hydroxylated α-cristobalite SiO$_2$(101) (single silanols, 4.9 OH/nm²), band of the bend of OH bonded to Hf and Si (one mode per cell) at the reacting site after the step Hf-O-H* + HfCl4 → Hf-O-HfCl3* + HCl (earlier: HfCl4 binds at O-H and loses Cl as HCl, then H2O replaces the grafted group's Cl with OH, releasing HCl (three times)), cell area 1.6 nm² | rev-vdW-DF2 (remark: not checked against measurements; the product may have lower forms) | absolute IR intensity A per cell (E-field perpendicular to the surface): 110 km/mol
hydroxylated monoclinic HfO2(-111), with 2.3 terminal OH and 2.3 bridging OH per nm², band of the bend of OH bonded to two Hf (the 3rd highest in wavenumber of 3 such; one mode per cell) at the reacting site after the step OH* + EtSH → SEt* + H2O, 1.3 nm² cell | rev-vdW-DF2 (remark: not checked against measurements; the product may have lower forms) | absolute IR intensity A per cell (E-field perpendicular to the surface): 3.8 km/mol
Ge(100)-(2×1) surface made up of H–Ge–Ge–OH dimers with all OH groups on one side of the row, band of the O-H stretch of OH bonded to Ge (2 modes per cell) at the reacting site before the step O-H* + Hf(NMe2)4 → O-Hf(NMe2)3* + HNMe2, cell area 1.3 nm² | r2SCAN+rVV10 (remark: not checked against measurements; this method's intensities are noisy on Si and Ge, and weak ones by twofold or more) | absolute IR intensity A per cell (E-field perpendicular to the surface): 43 km/mol
bare AlN(10-10), band of the rock of CH3 bonded to N (mixed with the umbrella of CH3 bonded to Si; the highest in wavenumber of 4 such; one mode per cell) at the reacting site after the step SiMe3(NMe2) → SiMe3* + NMe2*, cell area 0.9 nm² | r2SCAN+rVV10 (remark: not checked against measurements; the product may have lower forms) | absolute IR intensity A per cell (E-field perpendicular to the surface): 4.7 km/mol
Si(100)-(2×1), with one OH and one H on each dimer, and every OH on the same side of the row, band of the bend of SiH bonded to three Si (4 modes per cell) at the reacting site after the step O-H* + MoO2Cl2 → O-MoO2Cl* + HCl, 1.2 nm² cell | rev-vdW-DF2 (remark: not checked against measurements; the product may have lower forms) | absolute IR intensity A per cell (E-field perpendicular to the surface): 0.4 km/mol
α-Al$_2$O$_3$(0001) (hydroxylated, bridging OH: 15.3 nm⁻²), band of the O-H stretch of OH bonded to two Al (the lower in wavenumber of 2 such; one mode per cell) at the reacting site before the step O-H* + SiMe3Cl → O-SiMe3* + HCl, cell area 1.4 nm² | rev-vdW-DF2 (remark: not checked against measurements) | absolute IR intensity A per cell (E-field perpendicular to the surface): 6.2 km/mol
β-Si$_3$N$_4$(0001) with surface densities of 6.0 nm⁻² for NH$_2$ and 6.0 nm⁻² for NH, band of the rock of NH2 bonded to two Si (one mode per cell) at the reacting site before the step N-MoCl4* + NH3 → N-MoCl3(NH2)* + HCl (earlier: MoCl5 binds at N-H and loses Cl as HCl; one surface proton had also moved), cell area 1.5 nm² | rev-vdW-DF2 (remark: not checked against measurements; less sure, as it couples to atoms that were held) | absolute IR intensity A per cell (E-field perpendicular to the surface): 4.4 km/mol
clean Si0.75Ge0.25(001)-2×1, band of the rock of SiH3 bonded to Si (mixed with the motion of the slab's own bonds; 2 modes per cell) at the reacting site after the step SiH4(g) → SiH3* + H* (at the two atoms of one dimer (bare Si and bare Si)), cell area 2.4 nm² | r2SCAN+rVV10 (remark: not checked against measurements; this method's intensities are noisy on Si and Ge, and weak ones by twofold or more; the product may have lower forms) | absolute IR intensity A per cell (E-field perpendicular to the surface): 1.4 km/mol
clean Si0.5Ge0.5(001)-2×1, band of the symmetric Si-Cl stretch of Cl bonded to Si (mixed with the Si-Si stretch of SiH bonded to two Cl and Si; one mode per cell) at the reacting site after the step SiH2Cl2(g) → SiHCl2* + H* (at the two atoms of one dimer (bare Si and bare Si)), 2.5 nm² cell | PBEsol (remark: not checked against measurements; the product may have lower forms; rough, from few k-points) | IR intensity per cell summed over both in-plane directions: 12 km/mol
hydroxylated rutile SnO2(110), with 4.7 terminal OH and 4.7 bridging OH per nm², band of the bend of OH bonded to two Sn (the higher in wavenumber of 2 such; 6 modes per cell), cell area 1.3 nm² | PBEsol (remark: not checked against measurements; rough, from few k-points) | IR intensity per cell summed over both in-plane directions: 510 km/mol